Calculated properties

Cd1 Cu2 Se2 Si1 Te2 in No. 42; Boltzmann equation in r²SCAN+rVV10; share of the lattice thermal conductivity that is tunnelling between modes at 300 K by the Boltzmann equation in r2SCAN: 3.27 %; ratio of the lattice thermal conductivity in r2SCAN with dispersion forces at 300 K in the best direction to that in the worst: 1.23; lattice thermal conductivity in r2SCAN with dispersion forces at 300 K in the worst direction: 2.79 W/(m K); mean width of the phonons, as a share of their frequency, in r2SCAN with dispersion forces at 300 K: 2.8 %; mean lattice thermal conductivity at 300 K by the Boltzmann equation in r2SCAN: 3.19 W/(m K)